## AlN(0001), with NH2 on three in four of the top Al atoms and NH3 on the rest, reaction Ru(acac)2(CO)2 → Ru(acac)2(CO)* + CO (Ru(acac)2(CO)2 = bis(acetylacetonato)dicarbonylruthenium), 1.00 nm² cell, gas at 10 Pa
transition-state theory on r2SCAN+rVV10 results
remark: this method missed its lab check on sticking probabilities; crowded by its periodic images; the polar slab has an unscreened field; with estimated vibrations
lg(r_net / s⁻¹) per site, competing pathways excluded, T = 150 °C: -21.9
lg(r_net / s⁻¹) per site, competing pathways excluded, T = 250 °C: -18.5
lg(r_net / s⁻¹) per site, competing pathways excluded, T = 350 °C: -16.2
lg(r_net / s⁻¹) per site, competing pathways excluded, T = 450 °C: -14.5

## Cu (111), bare, reaction Zr(NMe2)4 → C8H23N4Zr* + H* (by C-H scission; Zr(NMe2)4 = tetrakis(dimethylamido)zirconium), surface cell area 0.88 nm², p = 10 Pa
transition-state theory on r2SCAN+rVV10 results
remark: this method missed its lab check on sticking probabilities; assumes that the H is carried off; crowded by its periodic images; with estimated vibrations
lg(r_net / s⁻¹) per site, competing pathways excluded, T = 150 °C: 4.2
lg(r_net / s⁻¹) per site, competing pathways excluded, T = 250 °C: 4.1
lg(r_net / s⁻¹) per site, competing pathways excluded, T = 350 °C: 4.1
lg(r_net / s⁻¹) per site, competing pathways excluded, T = 450 °C: 4.0

## clean TiN(100) surface, reaction WCl5 → WCl4* + Cl* at a full inhibitor layer of butanethiol (bound by BuSH → C4H9S* + ½ H2; 5.6 per nm²), surface cell area 1.78 nm², p = 10 Pa
transition-state theory on r2SCAN+rVV10 results
remark: not checked against measurements; from a constrained structure, not a true saddle; other bonds change too; the inhibitors move aside, over an unknown barrier; the product can fall back, so it assumes a further step that takes 1 s; the reference layer relaxed to a lower form; the top may be a constrained point on the way into the layer; with estimated vibrations
lg(r_net / s⁻¹) per site, competing pathways excluded, T = 250 °C: -23.2
lg(r_net / s⁻¹) per site, competing pathways excluded, T = 400 °C: -21.4
lg(r_net / s⁻¹) per site, competing pathways excluded, T = 550 °C: -20.2

## non-crystalline TiO2 with 4.1 surface OH groups per square nanometer, reaction O-H* + MoCl5 → O-MoCl4* + HCl at a full inhibitor layer of butanethiol (bound by BuSH + OH* → C4H9S* + H2O; 2.7 per nm²), less one molecule per cell,, surface cell area 1.46 nm², p = 10 Pa
transition-state theory on rev-vdW-DF2//r2SCAN+rVV10 results
remark: not checked against measurements; from a constrained structure, not a true saddle; one patch of a glass that a learned potential made; other bonds change too; the separated products may be too high; the true top may be higher; with estimated vibrations
lg(r_net / s⁻¹) per site, competing pathways excluded, T = 250 °C: -0.8
lg(r_net / s⁻¹) per site, competing pathways excluded, T = 400 °C: -0.5
lg(r_net / s⁻¹) per site, competing pathways excluded, T = 550 °C: -0.6

## W (110), bare, reaction Hf(NMe2)4 → C8H23HfN4* + H* (by C-H scission; Hf(NMe2)4 = tetrakis(dimethylamido)hafnium) at a full inhibitor layer of N,N-dimethylaniline (bound by PhNMe2 → C8H10N* + ½ H2; 2.0 per nm²), less one molecule per cell,, surface cell area 1.48 nm², p = 10 Pa
transition-state theory on optB88-vdW//r2SCAN+rVV10 results
remark: not checked against measurements; assumes that the H is carried off; with estimated vibrations
lg(r_net / s⁻¹) per site, competing pathways excluded, T = 150 °C: -1.2
lg(r_net / s⁻¹) per site, competing pathways excluded, T = 250 °C: -2.3
lg(r_net / s⁻¹) per site, competing pathways excluded, T = 350 °C: -3.0

## a-Si3N4 slab terminated by NH2 (4.3 nm⁻²) and NH (4.3 nm⁻²), reaction RuO4 → RuO4* (in which the surface's Si-N bond parts) at a full inhibitor layer of benzenethiol (bound by PhSH + NH2* → C6H5S* + NH3; 3.4 per nm²), less one molecule per cell,, surface cell area 1.16 nm², p = 10 Pa
transition-state theory on rev-vdW-DF2//r2SCAN+rVV10 results
remark: not checked against measurements; a higher saddle may lie on the way; from a constrained structure, not a true saddle; its edge-sharing tetrahedra may be unusually reactive; one patch of a glass that a learned potential made; other bonds change too; the product can fall back, so it assumes a further step that takes 1 s; the slab has a lower form; with estimated vibrations
lg(r_net / s⁻¹) per site, competing pathways excluded, T = 150 °C: -27.0
lg(r_net / s⁻¹) per site, competing pathways excluded, T = 250 °C: -21.9
lg(r_net / s⁻¹) per site, competing pathways excluded, T = 350 °C: -20.1

## Mo (110), bare, reaction Ru(tmm)(CO)3 → C7H5O3Ru* + H* (by C-H scission; Ru(tmm)(CO)3 = tricarbonyl(trimethylenemethane)ruthenium) at a full inhibitor layer of pyridine (bound by pyridine → C5H4N* + ½ H2; 4.6 per nm²), less one molecule per cell,, surface cell area 1.54 nm², p = 10 Pa
transition-state theory on r2SCAN+rVV10 results
remark: not checked against measurements; assumes that the H is carried off; the inhibitors move aside, over an unknown barrier; with estimated vibrations
lg(r_net / s⁻¹) per site, competing pathways excluded, T = 150 °C: -8.0
lg(r_net / s⁻¹) per site, competing pathways excluded, T = 250 °C: -7.0
lg(r_net / s⁻¹) per site, competing pathways excluded, T = 350 °C: -6.4

## non-crystalline SiO2 with 4.1 surface OH groups per square nanometer, reaction O-H* + Ru(tmm)(CO)3 → O-Ru(CO)3(tmm·H)* (Ru(tmm)(CO)3 = tricarbonyl(trimethylenemethane)ruthenium) at a full inhibitor layer of butyl(dimethylamino)dimethylsilane (bound by SiMe2(nBu)(NMe2) + H* → SiC6H15* + C2H7N; 2.1 per nm²), less one molecule per cell,, surface cell area 1.45 nm², p = 10 Pa
transition-state theory on HSE06-D3(BJ)//r2SCAN+rVV10 results
remark: not checked against measurements; from a constrained structure, not a true saddle; one patch of a glass that a learned potential made; the product can fall back, so it assumes a further step that takes 1 s; the slab has a lower form; with estimated vibrations
lg(r_net / s⁻¹) per site, competing pathways excluded, T = 150 °C: -9.9
lg(r_net / s⁻¹) per site, competing pathways excluded, T = 250 °C: -9.6
lg(r_net / s⁻¹) per site, competing pathways excluded, T = 350 °C: -10.4

## amorphous MoO3 with 4.1 OH/nm² (model of the native oxide on Mo), reaction Hf(NMe2)4 → Hf(NMe2)3* + NMe2* (Hf(NMe2)4 = tetrakis(dimethylamido)hafnium) at a full inhibitor layer of ethanol (bound by EtOH + OH* → C2H5O* + H2O; 3.4 per nm²), less one molecule per cell,, surface cell area 1.46 nm², p = 10 Pa
transition-state theory on r2SCAN+rVV10 results
remark: not checked against measurements; a structure isn't fully relaxed; from a constrained structure, not a true saddle; one patch of a glass that a learned potential made; other bonds change too; the product can fall back, so it assumes a further step that takes 1 s; with estimated vibrations
lg(r_net / s⁻¹) per site, competing pathways excluded, T = 150 °C: 2.5
lg(r_net / s⁻¹) per site, competing pathways excluded, T = 250 °C: 2.1
lg(r_net / s⁻¹) per site, competing pathways excluded, T = 350 °C: 1.8

## Ru (0001), bare, reaction HfCp(NMe2)3 → C11H22HfN3* + H* (by C-H scission; HfCp(NMe2)3 = (cyclopentadienyl)tris(dimethylamido)hafnium) at a full inhibitor layer of methanethiol (bound by MeSH → CH3S* + ½ H2; 6.3 per nm²), less one molecule per cell,, surface cell area 1.57 nm², p = 10 Pa
transition-state theory on rev-vdW-DF2//r2SCAN+rVV10 results
remark: not checked against measurements; assumes that the H is carried off; the inhibitors move aside, over an unknown barrier; with estimated vibrations
lg(r_net / s⁻¹) per site, competing pathways excluded, T = 150 °C: -7.8
lg(r_net / s⁻¹) per site, competing pathways excluded, T = 250 °C: -7.6
lg(r_net / s⁻¹) per site, competing pathways excluded, T = 350 °C: -7.5

## non-crystalline Ta2O5 with 4.7 surface OH groups per square nanometer, reaction O-H* + HfCl4 → O-HfCl3* + HCl at a full inhibitor layer of trimethoxy(propyl)silane (bound by Si(nPr)(OMe)3 + H* → SiC5H13O2* + CH4O; 1.6 per nm²), less one molecule per cell,, surface cell area 1.27 nm², p = 10 Pa
transition-state theory on ωB97M-V//r2SCAN+rVV10 results
remark: not checked against measurements; one patch of a glass that a learned potential made; the slab has a lower form; with estimated vibrations
lg(r_net / s⁻¹) per site, competing pathways excluded, T = 150 °C: 4.1
lg(r_net / s⁻¹) per site, competing pathways excluded, T = 250 °C: 4.1
lg(r_net / s⁻¹) per site, competing pathways excluded, T = 350 °C: 4.1

## Si0.5Ge0.5(100)-(2×1):Cl (1 Cl per dimer atom), reaction PCl3 → PCl2* + Cl* (opening one of the surface's Si-Ge bonds), surface cell area 1.22 nm², p = 10 Pa
transition-state theory on r2SCAN+rVV10 results
remark: this method missed its lab check on sticking probabilities; one random arrangement of the alloy; the product can fall back, so it assumes a further step that takes 1 s
lg(r_net / s⁻¹) per site, competing pathways excluded, T = 150 °C: -22.4
lg(r_net / s⁻¹) per site, competing pathways excluded, T = 250 °C: -20.6
lg(r_net / s⁻¹) per site, competing pathways excluded, T = 350 °C: -19.3
lg(r_net / s⁻¹) per site, competing pathways excluded, T = 450 °C: -18.4

## Cu2O(100) with 5.6 bridging OH per nm² (a model of copper's native oxide), carrying the product of O-H* + Ru(PhEt)(Et-chd) → O-Ru(PhEt)(Et-chd·H)*, reaction Ru(PhEt)(Et-chd·H)* + H2 → RuH(PhEt)* + Et-chd·H2, surface cell area 1.43 nm², p = 10 Pa
transition-state theory on r2SCAN+rVV10 results
remark: not checked against measurements; a lower path may exist; a spin crossing wasn't calculated; an unconfirmed saddle; its electronic state is in doubt; the path was followed in a higher electronic state; the saddle may be that of another motion; with estimated vibrations
lg(r_net / s⁻¹) per site, competing pathways excluded, T = 150 °C: -7.1
lg(r_net / s⁻¹) per site, competing pathways excluded, T = 250 °C: -5.0
lg(r_net / s⁻¹) per site, competing pathways excluded, T = 350 °C: -3.5
lg(r_net / s⁻¹) per site, competing pathways excluded, T = 450 °C: -2.5

## amorphous HfO2 with 6.7 OH per nm², reaction MoF6 → MoF5* + F* (with one of the surface's O pulled off it and onto the Mo in the product's settled form), 1.19 nm² cell, gas at 10 Pa
transition-state theory on HSE06-D3(BJ)//r2SCAN+rVV10 results
remark: r2SCAN+rVV10 missed its lab check on sticking probabilities; a higher saddle may lie on the way; includes a rearrangement of the surface; one patch of a glass that a learned potential made; other bonds change too
lg(r_net / s⁻¹) per site, competing pathways excluded, T = 150 °C: 4.2
lg(r_net / s⁻¹) per site, competing pathways excluded, T = 250 °C: 4.2
lg(r_net / s⁻¹) per site, competing pathways excluded, T = 350 °C: 4.2
lg(r_net / s⁻¹) per site, competing pathways excluded, T = 450 °C: 4.1

## native oxide of Co metal (wurtzite CoO(0001) model, 5.7 bridging OH groups per nm²), reaction Ru(tmm)(CO)3 → C7H5O3Ru* + H* (by C-H scission, and then H2O leaves to the gas, taking the surface's OH with it; Ru(tmm)(CO)3 = tricarbonyl(trimethylenemethane)ruthenium), surface cell area 1.40 nm², p = 10 Pa
transition-state theory on optB88-vdW//r2SCAN+rVV10 results
remark: r2SCAN+rVV10 missed its lab check on sticking probabilities; a lower path may exist; an upper limit; this method nearly closes the oxide's gap; with estimated vibrations
lg(r_net / s⁻¹) per site, competing pathways excluded, T = 150 °C: -6.8
lg(r_net / s⁻¹) per site, competing pathways excluded, T = 250 °C: -4.9
lg(r_net / s⁻¹) per site, competing pathways excluded, T = 350 °C: -3.7
lg(r_net / s⁻¹) per site, competing pathways excluded, T = 450 °C: -2.8

## hydroxylated monoclinic ZrO2(-111), with 4.5 bridging OH per nm², reaction OH* + EtOH → OEt* + H2O (EtOH = ethanol), 1.33 nm² cell, gas at 10 Pa
transition-state theory on r2SCAN+rVV10 results
remark: this method missed its lab check on sticking probabilities; an upper limit; includes a rearrangement of the surface; no saddle was found
lg(r_net / s⁻¹) per site, competing pathways excluded, T = 150 °C: 4.5
lg(r_net / s⁻¹) per site, competing pathways excluded, T = 250 °C: 4.5
lg(r_net / s⁻¹) per site, competing pathways excluded, T = 350 °C: 4.4
lg(r_net / s⁻¹) per site, competing pathways excluded, T = 450 °C: 4.3

## amorphous Al2O3 with 7.2 OH per nm², reaction O-H* + Ru(EtCp)2 → O-Ru(EtCp)* + EtCpH (Ru(EtCp)2 = bis(ethylcyclopentadienyl)ruthenium) at a full inhibitor layer of butylphosphonic acid (bound by BuPO3H2 + OH* → PC4H10O3* + H2O; 5.4 per nm²), 1.11 nm² cell, gas at 10 Pa
transition-state theory on rev-vdW-DF2//r2SCAN+rVV10 results
remark: not checked against measurements; from a constrained structure, not a true saddle; one patch of a glass that a learned potential made; the final products' energy is unknown; the reference layer relaxed to a lower form; the slab has a lower form; with estimated vibrations
lg(r_net / s⁻¹) per site, competing pathways excluded, T = 150 °C: -146.9
lg(r_net / s⁻¹) per site, competing pathways excluded, T = 250 °C: -119.3
lg(r_net / s⁻¹) per site, competing pathways excluded, T = 350 °C: -100.5

## W native oxide, modeled as a-WO3 with 4.1 OH/nm², reaction RuO4 → RuO4 (which only trades O with the surface, and is left with no bond to it), surface cell area 1.46 nm², p = 10 Pa
transition-state theory on r2SCAN+rVV10 results
remark: this method missed its lab check on sticking probabilities; a product has no bond to the surface, and might desorb; one patch of a glass that a learned potential made; the product can fall back, so it assumes a further step that takes 1 s; the saddle covers only part of the step; the saddle may be that of another motion
lg(r_net / s⁻¹) per site, competing pathways excluded, T = 150 °C: -6.8
lg(r_net / s⁻¹) per site, competing pathways excluded, T = 250 °C: -6.8
lg(r_net / s⁻¹) per site, competing pathways excluded, T = 350 °C: -7.5
lg(r_net / s⁻¹) per site, competing pathways excluded, T = 450 °C: -8.1